Simulation summary

hexagonal BN, vacancy on the nitrogen sublattice adjacent to an interstitial hydrogen atom, at the measured lattice, charge -1, spin 1/2, about Cs symmetry, nucleus: B with 3 N at 1.42 to 1.46 Å, 2.62 Å from the atom with the most spin, mean of 2 alike / HSE06 hybrid DFT (remark: in a test radical the isotropic part was over 25% off the all-electron value) / principal ¹¹B hyperfine value (smallest in size): -0.21 MHz / principal ¹¹B hyperfine value (middle in size): 0.94 MHz / principal ¹¹B hyperfine value (largest in size): 3.76 MHz / core-polarization part of the isotropic ¹¹B hyperfine coupling: -1.99 MHz
Si3N4/GaN system (polar GaN orientations), N atom (bonded to 3 Si at 1.64 to 1.80 Å; 2.9 Å from the defect's centre; 4.3 Å into the amorphous Si3N4 from the interface at the Ga face (0001) of GaN) at an N vacancy (charge +1; 5.1 Å into the amorphous Si3N4 from the interface at the Ga face (0001) of GaN) in a stack / HSE06 ΔSCF (remark: atoms' shifts narrowly missed their lab check; one small model of the interface; includes a wider rearrangement of the stack; atoms move off their sites; includes this model's interface dipole; not converged with the cell's size) / core-level N 1s binding-energy shift (relative to the mean line inside the GaN without the defect): 0.78 eV